crystal  space group  functional  direct-transition absorption onset at α = 1 × 10⁴ cm⁻¹ [eV]  calculated absorption edge offset above Eg [eV]  direct-transition absorption onset at α = 10 × 10⁴ cm⁻¹ [eV]  coefficient of direct absorption for 589 nm light [per μm]  photovoltaic efficiency limit of a 0.5 μm film from direct optical transitions [%]
Ba7H12At2  P-6  r2SCAN shifted to the HSE06 gap  4.14  0.22  4.41  0.00  0.0
KTl5Br6  C2/m  r2SCAN+rVV10 shifted to the HSE06 gap  3.23  0.05  3.91  0.00  2.6
Ra₂CrF₆  No. 64  r2SCAN+U shifted to the HSE06 gap  3.85  0.10  3.89  0.00  0.2
C₁₈H₁₄ClN₃O₃  No. 2  r2SCAN+rVV10 shifted to the HSE06 gap  4.24  0.06  4.51  0.00  0.0
Ba₂GeO₂S₂  No. 11  r2SCAN shifted to the HSE06 gap  4.72  0.71  5.08  0.00  0.0
titanium dibromide (TiBr₂)  No. 186  r2SCAN+U+rVV10 shifted to the HSE06 gap  2.78  0.20  2.83  0.00  5.4
ZnCoP₂O₇  No. 14  r2SCAN+U shifted to the HSE06 gap  5.02  0.12  7.15  0.00  0.0
UO₂(H₂AsO₄)₂·H₂O  No. 15  r2SCAN+rVV10 shifted to the HSE06 gap  4.89  0.07  5.32  0.00  0.0